Computed values

With HISS, we obtain for vanadium on the Si site in beta-N4Si3 (total magnetic moment 2 μB for q = -1 and 3 μB for q = -2) (remark: such values missed their lab check) a ΔE_rel at q = -1, initial geometry q = -2 of 0.84 eV, a mean number of phonons emitted (Huang–Rhys factor) on relaxing in charge state -1 from the charge -2 geometry of 11, an effective phonon energy at charge -1, -1/-2 configuration coordinate of 67 meV, a ΔE_rel at q = -2, initial geometry q = -1 of 0.79 eV, a mean number of phonons emitted (Huang–Rhys factor) on relaxing in charge state -2 from the charge -1 geometry of 11 and an effective phonon energy at charge -2, -1/-2 configuration coordinate of 61 meV. With r²SCAN+rVV10, we obtain for Ni cluster with 6 atoms on Cu(100) (lowest-energy 2D structure, lying flat) a smallest Ni-Ni separation within the cluster of 2.29 Å, a closest contact with a surface Cu atom of 2.39 Å, a net Bader charge of the cluster of -0.16 e, a sum of the Hirshfeld spin moments of the cluster atoms of 4.9 μ_B and a cluster–support adhesion energy, E_adh (gas-phase cluster fixed in the adsorbed geometry as reference, positive for binding) of 13.08 eV. With ωB97X-D3(BJ), we obtain for the gas-phase oxygen transfer Ir(acac)(CO) + N2O → IrO(acac)(CO) + N2 (acac: acetylacetonate) a ΔS‡ for the triplet channel referenced to the isolated reactants (T = 298 K, p = 1 bar) of -146.5 J/(mol K) and a vibrational zero-point energy of the triplet transition state relative to that of the isolated reactants of -4.3 kJ/mol. Calculations on C on the Sb site (CSb) in antimonselite (Sb2Se3) (Wyckoff position 4c, coordinated by 5 Se at an average distance of 2.84 Å) with G₀W₀@r²SCAN + r²SCAN+rVV10 relaxation energies (remark: not converged with the cell's size; not checked against measurements) yield a (+1/0) CTL above the VBM of 1.05 eV. With ωB97M-V//r²SCAN+rVV10, we obtain for ZrCp(NMe2)3 adsorbed on bare α-Al2O3(0001) (coverage 0.73 per nm², reacted: split into ZrC6H18N3 (on Al and O) and C5H5 (on Al), 5 Zr-C bonds opened) (remark: not checked against measurements; other products may be lower) a reactive chemisorption energy, gas-phase reference (negative = exothermic) of -5.76 eV. With r²SCAN+rVV10, we obtain for a single Ti adatom on Al(111) (unreacted with the surface) (remark: this method missed its lab check) a binding energy relative to the free atom (positive = bound) of 2.95 eV. With rev-vdW-DF2, we obtain for Cl atom transfer from adsorbed CH3Cl to the Si-terminated (112) surface of tetragonal MoSi2, leaving CH3* (remark: not checked against measurements) a reaction energy with each species adsorbed separately of -2.36 eV. Calculations on an In atom (bonded to 5 O; 3.98 Å from the defect) at interstitial H (charge +1; as a hydroxyl; nearest metals Ga at 2.3 Å, Zn at 2.4 Å, Ga at 2.8 Å, In at 3.1 Å and Zn at 3.2 Å) in amorphous multicomponent oxide with In, Ga and Zn cations in a mole ratio of 4:2:3 with r2SCAN (remark: such values missed their lab check, which had only other elements; a learned potential made the glass) yield a QCC C_Q for In-115 of 161 MHz and a ηQ of 0.76.